Crystal & Space group & Method & Clamped-ion dielectric permittivity ε(∞) \\
\hline
Mg$_{5}$NiO$_{6}$ & C2/m, no. 12 & HSE06, on the structure from r2SCAN & 3.24 \\